With DFT (LDA), we obtain for NiSbTe₄ (space group #10) (biaxially strained by +0.8% in the (010) plane) a cell volume per atom of 26 Å3/atom.
Calculations on RbFe2Bi2 (space group I4/mmm) (spins ferromagnetic) with DFT-r2SCAN (remark: doubtful: it includes the strain energy of another functional's geometry) yield a formation enthalpy of 0.1 eV atom⁻¹.